Task: estimate the PBE+D3 result for BiLiO3 in R-3, rhombohedral.
Answer: minimum optical phonon frequency ω_min at the Γ point (imaginary modes negative) 88.87 cm-1

Q: What does PET-OMAD-S (machine-learned potential) give for Bi2O2Se in I4/mmm, tetragonal (ε_biax = +1.2% in the (110) plane)?
A: The minimum optical phonon frequency ω_min at the Γ point (imaginary modes negative) is 35.51 cm-1.

Task: estimate the rVV10 result for SnGe3TeSe3 in Pm.
Answer: minimum optical phonon frequency ω_min at the Γ point (imaginary modes negative) 18.93 cm-1

Task: estimate the SevenNet-0 (machine-learned potential) result for Al2GaScO6 in R3, rhombohedral.
Answer: minimum optical phonon frequency ω_min at the Γ point (imaginary modes negative) 169.0 cm-1

Q: What does PBEsol give for L12 Pt3Ti?
A: The minimum optical phonon frequency ω_min at the Γ point (imaginary modes negative) is 105.2 cm-1.

Task: estimate the PBEsol result for Pb2KTlI6 in P4/mmm, tetragonal.
Answer: minimum optical phonon frequency ω_min at the Γ point (imaginary modes negative) -50.27 cm-1

Task: estimate the MACE-MPA-0 (machine-learned potential) result for RuBaO2S in P4/mmm, tetragonal.
Answer: minimum optical phonon frequency ω_min at the Γ point (imaginary modes negative) -144.1 cm-1

Q: What does PBEsol give for SnZrMg2O6 in Fm-3m, cubic?
A: The minimum optical phonon frequency ω_min at the Γ point (imaginary modes negative) is -304.8 cm-1 and the optical birefringence (extraordinary minus ordinary) is 0.000.